Calculated properties

HISS predicts that Zr4N2SbS (No. 187) has a D(E) averaged from about 0.2 eV below to about 0.2 eV above EF of 0.265 states/eV per atom.

AM05 gives Al3Mn4Ta (No. 123) a computed band-gap energy of 0.0 eV.

GGA-PBEsol predicts that Mo2O3 (No. 167) (+2% uniaxial strain parallel to [11-20]) has a D(E) averaged from about 0.2 eV below to about 0.2 eV above EF of 0.161 states/eV per atom, an energy difference ΔE with respect to the unstrained lattice of 3.767 meV/atom and a uniaxial normal stress (compression negative) of 5.818 GPa.

DFT-LDA predicts that NbVTiN3 (No. 156) has a D(E) averaged from about 0.2 eV below to about 0.2 eV above EF of 0.539 states/eV per atom.